According to WC, a (100)-oriented film of Ba$_{2}$OHI (about 12 Å thick (on the ordered crystal's own axes), with Sr for the outermost Ba) has a theoretical smallest valence-to-conduction band gap at the same k-point of 3.606 eV. At the r2SCAN+rVV10 level, a neutral missing Se atom in a sheet of PdSeO$_{3}$ (40-atom cell) (remark: doubtful) shows a CBM depth below vacuum of 5.04 eV. At the hybrid DFT (HSE06) level, the (10$\bar{1}$0) facet of Cu$_{7}$Zn$_{2}$ [P$\bar{6}$2m] (12.0 Å film) (remark: doubtful) shows a vacuum work function of 4.48 eV. According to DFT-PBEsol, a neutral missing Y atom (site 1 of 2) in YScN$_{2}$ [Pmmm] (24-atom cell, from the pure elements) (remark: doubtful) has an E$_{f}$ of 9.06 eV. According to HISS, the (110) facet of NaCdAs [F$\bar{4}$3m] (4.6 Å film) (remark: doubtful: it includes the strain energy of another functional's geometry) has a surface energy per unit area of 0.31 J/m^2. At the DFT (LDA) level, LiPbBr$_{3}$ [P2$_{1}$/m] shows a theoretical widest DOS gap near the Fermi level E$_{F}$ of 2.848 eV and a theoretical E$_{LUMO}$ − E$_{HOMO}$ of 2.848 eV. At the DFT (r2SCAN) level, CsSrN9 [C2/c] shows a theoretical widest DOS gap near the Fermi level E$_{F}$ of 4.245 eV and a theoretical E$_{LUMO}$ − E$_{HOMO}$ of 4.245 eV. At the DFT-PBEsol level, a (110)-oriented film of BaCaZn (about 11 Å thick) shows a cell length a of 5.463 Å, a b of 13.84 Å, an average nearest-neighbor distance ⟨d$_{NN}$⟩ of 3.161 Å and a z$_{max}$ − z$_{min}$ of the atomic positions of 8.908 Å. According to DFT-PBEsol, the (11$\bar{2}$0) facet of ordered PdIn$_{0.5}$Ga$_{0.5}$ [P6$_{3}$/mmc] (8.3 Å film) has a vacuum work function of 4.58 eV. According to DD-r2SCANH, Ga substituting for Ge (site 2 of 2) in SnGe2SiSe8 [P2] (1 in 8) has a net μ$_{spin}$ per cell of 1 μB and a highest spin magnetic moment among all atomic sites of 0.069 μB. According to DFT (r2SCAN), the (001) facet of YNiGeSi [Cmcm] (8.0 Å film) has an average nearest-neighbor distance ⟨d$_{NN}$⟩ of 2.483 Å, a height difference between the highest and lowest nuclei in the film of 6.350 Å and a min. internuclear distance of 2.248 Å. At the DFT (r2SCAN) level, TaCrMo4C4 [P2/m] shows an average bond length from Ta to its 6 closest atoms of 2.189 Å and an average bond length from Cr to its 6 closest atoms of 2.144 Å. At the PET-OMat-S (machine-learned potential) level, TaNiGa [P$\bar{6}$m2] (remark: without LO-TO splitting) shows a top zone-centre optical mode of 276 1/cm. According to PET-OMAD-S (machine-learned potential), BaMoSbO$_{6}$ [P312] has an elastic stiffness constant C$_{44}$ of 29.45 GPa, a ν$_{VRH}$ of 0.337, a polycrystalline longitudinal elastic wave velocity v$_{l}$ of 4.634 km s⁻¹, a shear sound speed (polycrystalline) of 2.296 km s⁻¹ and an elastic Debye temperature θ$_{D}$ of 306.0 K. According to vdW-DF, O replacing B in BaIr$_{2}$B$_{2}$ [I4/mmm] (1 in 10) (remark: doubtful: it includes the strain energy of another functional's geometry) has an energy of substitution of -3.68 eV. According to hybrid DFT (HSE06), Cu replacing Cr in Cu3Au-type CrPt$_{3}$ (1 in 8) (remark: doubtful) has a net μ$_{spin}$ per cell of 23.21 μB.